Calculated properties

[HSE06-D3(BJ)//r2SCAN+rVV10] unpassivated Si(111)-2×2 surface with silicon adatoms, reaction Ga(C2H5)3(g) → Ga(C2H5)2* + C2H5* (dissociative adsorption; Ga(C2H5)2 goes to the Si rest atom and C2H5 to the Si adatom) at an adatom and the nearest rest atom (bare Si and bare Si), slab model with a 1.54 nm² lateral cell (remark: r2SCAN+rVV10 missed its lab check on barriers): activation barrier from the adsorbed state = 0.21 eV, transition-state energy relative to the separated reactants = -1.29 eV, activation energy of the reverse reaction = 1.81 eV
[HSE06-D3(BJ)//r2SCAN+rVV10] unpassivated Ge(111)-2×2 surface with germanium adatoms, reaction SbH3(g) → SbH2* + H* (dissociative adsorption; SbH2 goes to the Ge adatom and H to the Ge rest atom) at an adatom and the nearest rest atom (bare Ge and bare Ge), slab model with a 1.66 nm² lateral cell (remark: r2SCAN+rVV10 missed its lab check on barriers; a barrierless path may exist; a lower path may exist): activation barrier from the adsorbed state = 0.34 eV, transition-state energy relative to the separated reactants = -0.16 eV, activation energy of the reverse reaction = 1.33 eV, overall energy barrier (largest rise from any state to a later one) = 0.34 eV
[HSE06-D3(BJ)//r2SCAN+rVV10 with a ωB97M-V cluster correction] α-cristobalite SiO2(101) slab with 4.9 single Si–OH groups per square nanometer of surface, reaction O-SiCl3* + H2O2 → O-SiCl2(OOH)* + HCl (co-reactant's ligand exchange; following O-H* + SiCl4 → O-SiCl3* + HCl; the grafted Si is bonded to one O of the surface), simulation box cross-sectional area: 1.63 nm2 (remark: r2SCAN+rVV10 missed its lab check on barriers): Ea (from the adsorbed state) = 1.03 eV, transition-state energy relative to the separated reactants = 0.43 eV, backward activation energy from the adsorbed product complex = 0.91 eV
[rev-vdW-DF2//r2SCAN+rVV10] β-Si3N4(0001) with 6.0 NH2 and 6.0 NH per nm², etch step (*N)2(*NH)SiF + HF(g) → (*N)2SiF2···*NH2 (HF adding across the Si-N back bond (to *NH); biaxially strained by +4%), 1.62 nm² cell (remark: r2SCAN+rVV10 missed its lab check on barriers; a higher saddle may lie on the way): energy barrier from the adsorbed reactants to the transition state = 1.24 eV